* vitreous ZrO₂, reaction Zr-O + NH3 → Zr-NH2 + H-O of one molecule with one Zr-O bond, at one 2.05 Å bond picked as typical, with the attacked Zr bonded to 7 O, and the leaving O to 3 Zr at angles of 98° and 140° to the bond, in the product: r2SCAN+rVV10 (remark: a learned potential made the glass; other bonds change too; the attacked bond doesn't fully break) distance from the attacked Zr to the leaving O 2.21 Å, distance from the attacked Zr to the molecule's N 2.39 Å, distance from the molecule's N to the transferred H 2.34 Å, distance from the leaving O to the transferred H 0.99 Å